First-principles data

When BaAlGaO4 (P1) is calculated with SevenNet-0 (machine-learned potential) (remark: doubtful: the cell and its end members may not have kept one structure), the enthalpy of mixing ΔH_mix from the C2 end members BaAl2O4 and BaGa2O4 is 5.846 meV per atom.
When Ba2Al3GaO8 (P1) is calculated with DFT-HSE06 (remark: doubtful: the cell and its end members may not have kept one structure), the enthalpy of mixing ΔH_mix from the C2 end members BaAl2O4 and BaGa2O4 is 3.570 meV per atom.
When Ba2AlGa3O8 (P1) is calculated with DFT-r2SCAN (remark: doubtful: the cell and its end members may not have kept one structure), the enthalpy of mixing ΔH_mix from the C2 end members BaAl2O4 and BaGa2O4 is 4.672 meV per atom.